Computed values

K₂Cu(SeO₄)₂ [P-1, no. 2] was studied in r2SCAN, where its electron m* (∥ a) equals 4.0 m_0.
C6H6Au2N4Sn [C2/c] was studied in r2SCAN+rVV10, where its effective electron mass in the c direction equals 0.22 m_0, its electron effective mass along the b axis equals 2.8 m_0 and its electron effective mass perpendicular to the bc plane equals 18 m_0.
Na₄GeSe₄·14H₂O [C2, no. 5] was studied in r2SCAN+rVV10, where its effective mass of electrons at an angle of 7° to the crystallographic a axis equals 0.52 m_0, its electron effective mass along the b axis equals 0.70 m_0 and its electron effective mass at 7° from c* equals 0.83 m_0.
Within r2SCAN, praseodymium titanate [P2₁, no. 4] is found to have an electron m* (∥ a) of 1.2 m_0 and an electron effective mass along the b axis of 2.2 m_0.